First-principles data

Calculations on AuZr15O32 [I-42m, no. 121] with HSE06 hybrid DFT yield a computed band gap of 1.99 eV.